Simulation summary

## tetragonal rutile SnO$_2$, $\mathrm{N_{O}}$–$\mathrm{Nb_{Sn}}$ pair, charge 0, atom: Nb with 1 N at 1.86 Å and 5 O at 2.02 to 2.19 Å, part of the defect
HSE06 ΔSCF on r2SCAN geometries results
remark: such values missed their lab check, which had only other elements
Nb 3d BE shift referenced to the niobium-on-tin defect with charge +1: -1.45 eV